First-principles data

With DFT (r2SCAN), we obtain for interstitial O at the Σ5 (210)[001] symmetric tilt grain boundary in diamond-cubic Si (charge number 0, interfacial solute concentration of one atom per 0.99 nm^2) (remark: not checked against measurements) a segregation energy from an interstitial site in bulk Si (negative if bound) (most stable site) of -0.82 eV.